Calculated properties

We ran HSE06 on the La_Hf–Zr_Hf complex in monoclinic HfO2 (No. 14) (charge 0, spin 1/2, about C1 symmetry, nucleus: Hf with 7 O at 2.02 to 2.29 Å, 3.89 Å from the atom with the most spin) (remark: the isotropic part lacks core polarization) and found that its isotropic ¹⁷⁷Hf hyperfine coupling a is 3.87 MHz and its axial ¹⁷⁷Hf hyperfine coupling b (A∥ = a + 2b) is 3.20 MHz.